Simulation summary

According to transition-state theory on rev-vdW-DF2//r²SCAN+rVV10, the reaction [C2H5O]* + HfI4 → I* + [C2H5O]HfI3 at a full inhibitor layer of ethanol (bound by EtOH + OH* → C2H5O* + H2O; 5.9 per nm²) on non-crystalline HfO2 with 6.7 surface OH groups per square nanometer (supercell area 1.19 nm², p_gas = 10 Pa) (remark: not checked against measurements; from a constrained structure, not a true saddle; in the adsorbed product the ligand only bridges to the surface; one patch of a glass that a learned potential made; other bonds change too; the products lie above the transition state; with estimated vibrations) has a log₁₀ of the net reaction rate per surface site (s⁻¹) at 150 °C, side reactions ignored of -3.2, a log₁₀ of the net reaction rate per surface site (s⁻¹) at 250 °C, side reactions ignored of -3.0 and a log₁₀ of the net reaction rate per surface site (s⁻¹) at 350 °C, side reactions ignored of -2.8.